Calculated properties

Ti3Sn [Pm-3m]; a learned potential, Reuss's bound at 300 K, on a structure that the potential relaxed and DFT didn't; bulk modulus in the Reuss approximation at 300 K computed with a machine-learned force field 112.2 GPa
SrLaIn [Pnma]; r²SCAN; ρ 5.40 g/cm^3; formation energy with respect to competing phases -26 meV atom⁻¹; atomisation energy per atom 3.21 eV per atom; total DOS at the Fermi energy 0.10 per eV per atom
triclinic Mn4Al11, j: 0.57, double counting: fixed, bands: pbesol, kelvin: 600; PBEsol+DMFT at 600 K with J = 0.57 eV and a fixed double counting, paramagnetic; DMFT gap in the paramagnetic phase 0.0 eV; m*/m_DFT from DMFT 2.01; DMFT-calculated electronic heat capacity coefficient per f.u. 50.1 mJ/(mol K²); largest persistent on-site moment along one axis in the paramagnetic DMFT solution 0.97 μ_B; largest equal-time local moment along one axis in DMFT 2.06 μ_B
TiCrC2 [R-3m]; PBEsol; ρ 5.76 g/cm^3; formation energy with respect to competing phases 112 meV atom⁻¹; total DOS at the Fermi energy 0.45 per eV per atom
Mg3Fe20B6 [Fm-3m], (100) surface; r²SCAN; surface energy 2.42 J m-2
BeIn2Te4 [I-4]; HSE06; calculated bandgap energy 1.73 eV
ScPdSn [P-62c]; r²SCAN; E_f -0.88 eV per atom
FeSb2O6 [P42/mnm]; r²SCAN (remark: the magnetic order is undecided); largest atomic magnetic moment 3.54 μ_B; μ0M 0.47 T; absolute value of the spin polarization at EF 85 %; min(E_non-FM) − EFM 3 meV per magnetic atom
MnGa2F6 [C2/c]; r²SCAN+U; E_f -2.68 eV per atom
nickelskutterudite (NiAs3); r²SCAN; calculated bandgap energy 0.00 eV
Ag2MgGeTe4 [I-4]; r²SCAN; E_f -0.33 eV per atom
MoP2O7 [C2]; r²SCAN+U; E_f -2.33 eV per atom
Li3V2Sb4 [P63/mmc]; PBEsol; modulus of rigidity (G) 50 GPa; Young's modulus 124 GPa
CsMgBr3 [P63/mmc]; r²SCAN+rVV10; magnetic moment 0.00 μB/atom
cubic double perovskite Pb2MgWO6; AFQMC on cohesion (with the RPA's size correction); cohesive energy from auxiliary-field quantum Monte Carlo 5.424 eV per atom; relative correlation contribution to the cohesive energy 50 %
Ti2GaC MAX phase [P63/mmc], (10-10)-oriented surface; r²SCAN; surface energy 2.01 J m-2
LaScO3 [Imma]; r²SCAN+rVV10; E_f -3.88 eV per atom
CuCdP [F-43m]; r²SCAN; modulus of rigidity (G) 13 GPa; Young's modulus 36 GPa
Ni2Ge [Pnma], (013) surface, no spin; r²SCAN; surface energy 1.50 J m-2
SrCaTi2O6 [Cmcm]; r²SCAN; cell volume per atom 11.6 Å^3/atom
diamond cubic Si [Fd-3m]; r²SCAN+rVV10; E_f 0.00 eV per atom
Li5Ni3Mn2O10 [P-1]; r²SCAN+U; magnetic moment 0.00 μB/atom
BaCu2S2 [I4/mmm]; the RPA on formation and cohesion (on r²SCAN's orbitals); RPA cohesive energy 3.91 eV per atom; formation energy in the random phase approximation -1.159 eV per atom
HgPt3O6 [Cmmm]; r²SCAN; cell volume per atom 11.9 Å^3/atom